Q: What does r²SCAN+rVV10 give for a C atom (bonded to 3 H and N) of intact adsorbed MeNH2 on hydroxyl-covered monoclinic HfO2(-111) with OH densities of 2.3 nm⁻² (terminal) and 2.3 nm⁻² (bridging) (adsorbed at a surface density of 0.76 × 10¹⁴ per cm²)?
A: The bond length C-H is 1.09 Å, the bond length C-N is 1.47 Å and the height above the adsorbate-free surface's top heavy atom is 1.5 Å.